## MgSn2O3 [P2_1/m], gallium-on-magnesium substitution (Ga_{Mg}), 1 out of 4
PBE results
lattice parameter a: 6.429 Å
lattice constant b: 3.877 Å
cell length c: 9.027 Å
mean dopant-site bond length (CN = 4): 2.066 Å
per-atom volume change ΔV/V0: -1.746 %

## AlF3 [Pm-3m], Zn substituting for Al, 25% Zn
PBEsol results
lattice parameter a: 3.697 Å
mean dopant-site bond length (CN = 6): 1.943 Å
per-atom volume change ΔV/V0: 7.044 %

## CuPt-ordered GaP0.5As0.5, antimony-on-arsenic substitution (Sb_{As}), 1 out of 7
PBEsol results
lattice parameter a: 3.944 Å
cell length c: 19.35 Å
mean dopant-site bond length (CN = 4): 2.570 Å
per-atom volume change ΔV/V0: 1.802 %

## GaAl3PAs3 [R3m]
PBE results
lattice parameter a: 4.016 Å
cell length c: 39.31 Å

## ordered In0.5Ga0.5S [P-3m1], arsenic-on-sulfur substitution (As_{S}) (next to 3 Ga), dopant: As, 25%
PBE+D3(BJ) results
lattice parameter a: 3.821 Å
cell length c: 15.47 Å
mean dopant-site bond length (CN = 3): 2.429 Å
per-atom volume change ΔV/V0: 2.522 %

## MoNiP [P-62m], cobalt-on-nickel substitution (Co_{Ni}), 1 out of 9
PBEsol results
lattice parameter a: 5.775 Å
cell length c: 3.725 Å
mean dopant-site bond length (CN = 12): 2.553 Å
per-atom volume change ΔV/V0: -0.142 %

## SnGeSi [Cm]
PBE results
lattice parameter a: 13.89 Å
lattice constant b: 4.206 Å
cell length c: 5.970 Å
mass density: 4.616 g/cm^3
average nearest-neighbour interatomic distance: 2.499 Å
conventional unit-cell parameter β: 115.1 degrees

## In2Ga2SSe3 [P3m1], Hg substituting for Ga (next to 1 Ga and 3 Se), 1 in 8
PBE+D3(BJ) results
lattice parameter a: 3.883 Å
cell length c: 16.12 Å
mean dopant-site bond length (CN = 4): 2.635 Å
per-atom volume change ΔV/V0: 0.209 %

## Sr2RuFeO6 [Fm-3m], nitrogen-on-oxygen substitution (N_{O}), dopant: N, 8.33%
PBE results
remark: not the ground state; doubtful
lattice parameter a: 7.879 Å
mean dopant-site bond length (CN = 2): 1.797 Å
per-atom volume change ΔV/V0: -0.351 %

## Au3Cu5Sn8 [P2/m], gallium-on-tin substitution (Ga_{Sn}) (site 3 of 4), dopant: Ga, 12.5%
r2SCAN results
remark: doubtful: the k-mesh, or the interpolation on it, may be too coarse
lattice parameter a: 5.212 Å
lattice constant b: 4.145 Å
cell length c: 14.59 Å

## AlB2P3 [I-4m2]
r2SCAN results
lattice parameter a: 3.383 Å
cell length c: 15.01 Å
mass density: 2.735 g/cm^3
average nearest-neighbour interatomic distance: 2.063 Å
average distance from P to its 2 nearest neighbors: 2.018 Å

## ordered HfSnS1.5Se2.5 [Pm]
r2SCAN+D3(BJ) results
lattice parameter a: 6.527 Å
lattice constant b: 3.724 Å
cell length c: 12.26 Å
mass density: 6.049 g/cm^3
average nearest-neighbour interatomic distance: 2.593 Å
conventional unit-cell parameter β: 91.09 degrees

## chalcopyrite CdSiAs2 [I-42d], Cu substituting for Cd, 1 in 8
r2SCAN results
lattice parameter a: 5.890 Å
cell length c: 10.86 Å
mean dopant-site bond length (CN = 4): 2.446 Å
per-atom volume change ΔV/V0: -1.891 %

## Ni2SbPS6 [P31m]
rev-vdW-DF2 results
lattice parameter a: 5.934 Å
cell length c: 6.227 Å

## NaTaN2 [R-3m]
r2SCAN results
lattice parameter a: 3.124 Å
cell length c: 16.88 Å
mass density: 8.098 g/cm^3
average nearest-neighbour interatomic distance: 2.204 Å
minimum distance between any two atoms: 2.108 Å
expt.: a = 3.139, c = 16.925 Å

## KCoO2 [Cmme], strontium-on-potassium substitution (Sr_{K}), 1 out of 8
PBEsol results
lattice parameter a: 5.310 Å
lattice constant b: 5.307 Å
cell length c: 7.772 Å
mean dopant-site bond length (CN = 5): 2.517 Å
per-atom volume change ΔV/V0: -1.328 %

## orthorhombic platinum silicide [Pnma], aluminum-on-silicon substitution (Al_{Si}), dopant: Al, 6.25%
PBEsol results
lattice parameter a: 5.567 Å
lattice constant b: 3.613 Å
cell length c: 5.931 Å
mean dopant-site bond length (CN = 8): 2.634 Å
per-atom volume change ΔV/V0: 0.111 %

## hafnon (hafnium orthosilicate)
PBE results
lattice parameter a: 6.646 Å
cell length c: 6.014 Å
mass density: 6.766 g/cm^3
average nearest-neighbour interatomic distance: 1.722 Å
minimum distance between any two atoms: 1.638 Å
expt.: a = 6.581 Å (zircon type (hafnon), synthetic), density 7 g/cm³ (tetragonal, 298 K)

## manganese(II) selenide (MnSe) [R-3m], antimony-on-manganese substitution (Sb_{Mn}), 1 out of 14
PBE results
lattice parameter a: 3.846 Å
cell length c: 9.394 Å
mean dopant-site bond length (CN = 6): 2.851 Å
per-atom volume change ΔV/V0: 2.071 %

## ordered CdHf0.5Zr0.5O3 [R3]
PBE results
lattice parameter a: 5.640 Å
cell length c: 14.84 Å

## ordered PdGe0.5Si0.5 [Pmn2_1], gallium-on-germanium substitution (Ga_{Ge}), dopant: Ga, 25%
PBE results
lattice parameter a: 3.431 Å
lattice constant b: 5.819 Å
cell length c: 6.303 Å
mean dopant-site bond length (CN = 8): 2.683 Å
per-atom volume change ΔV/V0: -0.512 %

## Li4SrSe2I2 [P4/mmm], sulfur-on-iodine substitution (S_{I}) (4-fold site), 1 out of 8
PBEsol results
lattice parameter a: 4.644 Å
cell length c: 11.34 Å
mean dopant-site bond length (CN = 4): 3.034 Å
per-atom volume change ΔV/V0: -1.777 %

## BiSbSTe2 [R3m]
PBE+D3(BJ) results
lattice parameter a: 4.197 Å
cell length c: 28.93 Å
mass density: 6.978 g/cm^3
average nearest-neighbour interatomic distance: 2.927 Å
mean layer spacing: 9.642 Å

## orthorhombic NiGe [Pnma], Fe substituting for Ni, 6.25% Fe
PBEsol results
lattice parameter a: 5.329 Å
lattice constant b: 3.397 Å
cell length c: 5.780 Å
mean dopant-site bond length (CN = 10): 2.532 Å
per-atom volume change ΔV/V0: -0.203 %